DFT results

Within r²SCAN+U, H₂Na₂Ni₃O₁₀P₂ (space group C2/m) is found to have a bulk modulus of 96 GPa.
Within r2SCAN, SrCa4O5 (space group C2/m) is found to have a bulk modulus of 110 GPa.
Within r2SCAN, CaNi2SiAs (space group I4mm) is found to have a bulk modulus of 109 GPa.
Within r²SCAN+rVV10, AsTe₅Zr₄ (space group C2/m) is found to have a bulk modulus of 58 GPa.
Within r2SCAN, yttrium aluminum garnet (YAG) is found to have a bulk modulus of 187 GPa. Experimentally, it has a bulk modulus of 178.2 GPa (ceramic).
Within r²SCAN+rVV10, Cu₃SiTe₄ (space group I-42m) is found to have a bulk modulus of 64 GPa.
murchisite (Cr₅S₆) was studied in r2SCAN, where its bulk modulus equals 82 GPa.
BaRh3Sn2 (space group P6/mmm) was studied in r2SCAN, where its bulk modulus equals 114 GPa.
LaPS₃ (space group Pna2₁) was studied in r2SCAN, where its bulk modulus equals 51 GPa.
calcium titanate (space group R-3) (NSP calculation) was studied in r2SCAN, where its bulk modulus equals 150 GPa. In the lab, CaTiO3 (perovskite, Pnma) shows a bulk modulus of 177 GPa (adiabatic).
Al₃Fe₄Si (space group P4/mmm) was studied in r2SCAN, where its bulk modulus equals 166 GPa.
Ga₄La₃Ni₄ (space group I-43m) was studied in r2SCAN, where its bulk modulus equals 96 GPa.
Al₅Ti₂Zr (space group I4/mmm) was studied in r2SCAN, where its bulk modulus equals 115 GPa.
Within r2SCAN, chromium tritelluride (space group P2₁/c) is found to have a bulk modulus of 19 GPa.
EuGeZn (space group P6₃/mmc) was studied in r2SCAN, where its bulk modulus equals 56 GPa.
As₄CdGa₂Si (space group I-42m) was studied in r2SCAN, where its bulk modulus equals 70 GPa.